{"formula": "sapphire (alumina)", "case": "Mg_{Al}-Hᵢ associate, total spin moment of 1 μB in the -1 charge state and 0 μB in the -2 charge state, with a metastable structure in the -1 charge state", "xc": "DD-r²SCAN", "remark": "one charge is never the lowest (negative U); the pair isn't bound at some charges; such barriers missed their lab check, and real ones can be far lower", "classical barrier to electron trapping by the defect in charge state -1, from configuration-coordinate curves [eV]": 0.15, "non-radiative electron-capture barrier by Marcus theory, starting from charge state -1 [eV]": 0.10, "classical hole capture barrier at charge -2 from the configuration coordinate diagram [eV]": 1.83, "nonradiative hole capture barrier in the Marcus approximation, charge state -2 before capture [eV]": 1.26}
{"formula": "elementary step CH₃OH* → CH₃O* + H* on C₆H₆-covered Mo(321) with 1.2 preadsorbed C₆H₆ per nm²", "case": "lateral cell area: 1.67 nm²", "xc": "rev-vdW-DF2", "remark": "not checked against measurements", "reaction energy for separately adsorbed reactants and products [eV]": -1.81}
{"formula": "Ta2AlC", "sg": "P63/mmc", "case": "Na on Ta's site", "xc": "optB86b-vdW on r²SCAN geometries", "remark": "not checked against measurements", "Na impurity formation energy, referenced to bulk Na and bulk Ta [eV]": 3.02}
{"formula": "amorphous InGaZnO_x (In/Ga/Zn molar ratio 5/1/6)", "case": "O atom (bonded to 3 In and 1 Ga at 1.83 to 2.65 Å), defect-free, melt-quenched sample 5", "xc": "r²SCAN with semicore states", "remark": "such values missed their lab check; a learned potential made the glass", "¹⁷O quadrupolar coupling constant C_Q [MHz]": 3.50}
{"formula": "NbN(100) + 10.3 H/nm² (adsorbed on the bare surface)", "case": "A = 0.78 nm² per surface cell", "xc": "rev-vdW-DF2//r²SCAN+rVV10", "remark": "a rebuilt layer, which a real surface needn't reach", "work function [eV]": 4.36, "change in surface work function compared with the surface before modification [eV]": 0.80}
{"formula": "In-Ga-O in the amorphous phase (In:Ga at. ratio 1:2)", "case": "O atom (bonded to 2 In and 1 Ga at 1.84 to 2.17 Å), defect-free, melt-quenched sample 5", "xc": "r²SCAN with semicore states", "remark": "such values missed their lab check; a learned potential made the glass", "¹⁷O quadrupolar coupling constant C_Q [MHz]": 5.06}
{"formula": "gallium substituting for silicon near the interface of amorphous SiO₂ on amorphous InGaZnO₄, model 2", "case": "4-coordinated site (all O) in amorphous SiO₂, 0.6 Å away from interface 1", "xc": "HSE06 hybrid DFT", "remark": "one site in one model; shallow levels aren't counted", "energetically favored charge state with the Fermi level at the top of the valence band of amorphous InGaZnO₄ [e]": 0.00, "stable defect charge for the Fermi level at the bottom of the conduction band of amorphous InGaZnO₄ [e]": -1}
{"formula": "ditantalum nitride (Ta₂N)", "sg": "P3̄1m", "case": "point defect Hf_{Ta}, chemical potentials bounded by the elemental phases or spontaneous vacancy formation, competing compounds not considered", "xc": "optB86b-vdW on r²SCAN geometries", "remark": "not checked against measurements", "dissolution energy of Hf from bulk Hf (Ta-rich) [eV]": -0.65, "dissolution energy of Hf from bulk Hf (N-rich) [eV]": -2.20}
{"formula": "bare Rh(111)", "case": "ordered monolayer of the thiol C11H24S (R-SH → RS* + ½ H2, R = undecyl), 5.36 molecules per nm², 1 per cell", "xc": "optB88-vdW on rev-vdW-DF2 geometries", "remark": "not checked against measurements", "ΔE_rxn per molecule (vs uncoated surface + gas, negative if favourable) [eV]": -2.98}
{"formula": "amorphous CaMgSi2O6", "case": "reaction Mg-O + HF → Mg-F + H-O of one molecule with one Mg-O bond, at one 2 Å bond picked for a low transition state, with the attacked Mg bonded to 5 O, and the leaving O to 1 Si, 2 Mg and 1 Ca at angles of 93°, 113° and 118° to the bond", "xc": "r²SCAN+rVV10", "remark": "this method missed its lab check on reaction energies; a learned potential made the glass; other bonds change too; the search is unsure in glasses with a metal; the molecule splits at another bond first; the attacked bond doesn't fully break", "Gibbs free energy of reaction at 25 °C with each gas at 1 bar [eV]": -1.02, "Gibbs free energy of reaction at 400 °C with each gas at 1 bar [eV]": -0.43, "Gibbs free energy of reaction at 900 °C with each gas at 1 bar [eV]": 0.33}
{"formula": "monoclinic Hf₀.₅Zr₀.₅O₂, space group P21/c, with Sc on 12.5% and Mo on 6.25% of cation sites", "case": "zero stress, one Hf₁₃Zr₁₃Sc₄Mo₂O₆₄ special quasirandom structure (SQS)", "xc": "r²SCAN+rVV10", "mean Z* of Sc [e]": 4.01, "mean Z* of Hf [e]": 5.27, "mean Z* of Zr [e]": 5.29, "mean Z* of Mo [e]": 6.34, "mean Z* of O [e]": -2.59}
{"formula": "hafnon (hafnium silicate)", "case": "P_{Si}-Y_{Hf} associate, ground-state configuration in each charge state", "xc": "DD-r²SCAN", "remark": "not checked against measurements", "lowest principal value of the force dipole tensor at defect charge q = -2, Fermi level at the top of the valence band (positive when it dilates the crystal) [eV]": 18.1, "intermediate principal value of the elastic dipole tensor (positive = expansive) for charge state -2, Fermi level at the VBM [eV]": 20.3, "maximum principal elastic dipole, charge -2, EF − E_VBM = 0 (positive for expansion) [eV]": 29.3}
{"formula": "(0001)-oriented wurtzite Al₀.₆₇Sc₀.₃₃N between short-circuited iridium-terminated IrAl(001) electrodes", "case": "8 cation planes thick, ordered alloy with zigzag chains of the rarer cation, CsCl-type IrAl strained to fit the film, abrupt single-domain model, polarized from bottom to top, with one N moved from the film's outermost layer into the electrode at the bottom interface, one per 83 Å², neutral cell, planes counted from the interface that the polarization points away from", "xc": "r²SCAN+rVV10", "remark": "not checked against measurements; the electrode is strained by up to 5.7%", "out-of-plane polar cation–anion displacement in cation layer 1 [Å]": 0.41, "out-of-plane polar cation–anion displacement in cation layer 2 [Å]": 0.48, "out-of-plane polar cation–anion displacement in cation layer 3 [Å]": 0.48, "out-of-plane polar cation–anion displacement in cation layer 4 [Å]": 0.49, "out-of-plane polar cation–anion displacement in cation layer 5 [Å]": 0.49, "out-of-plane polar cation–anion displacement in cation layer 6 [Å]": 0.49}
{"formula": "cobalt (Co)", "sg": "Fm3̄m", "case": "diffusion of interstitial argon, FM spin configuration", "xc": "RPBE + harmonic transition-state theory", "remark": "not checked against measurements; the small cell strains the interstitial, raising its energy; the small cell strains the saddle, raising its energy; most of the impurity would be trapped at vacancies, so a measured diffusivity would be lower", "log10 of the diffusion coefficient in m²/s at 100 °C": -12.0, "log10 of the diffusion coefficient in m²/s at 400 °C": -10.2, "log10 of the diffusion coefficient in m²/s at 800 °C": -9.3, "Arrhenius activation energy Ea of diffusion at 400 °C [eV]": 0.30, "log₁₀ of the diffusivity prefactor in m²/s at 400 °C": -7.9}
{"formula": "diamond cubic Si", "sg": "Fd-3m", "case": "Au on Si's site next to B on Si's site, net spin 1 μB at charge +1 and 2 μB at charge 0", "xc": "r2SCAN meta-GGA", "remark": "the spin is unsure; this method missed its lab check", "ε(1+/0) − Ev [eV]": 0.14, "Ec − ε(1+/0) [eV]": 0.64}
{"formula": "Ruddlesden-Popper Ca4Zr3O10", "case": "(001) film at -2% biaxial strain, space group P21/c", "xc": "r²SCAN+rVV10", "remark": "not checked against measurements; the Ruddlesden-Popper cell can't hold tilts that may lower it", "strain energy E_strain relative to the zero-stress cell [meV per formula unit]": 223.5, "⟨σ∥⟩ (tension positive) [GPa]": -6.1}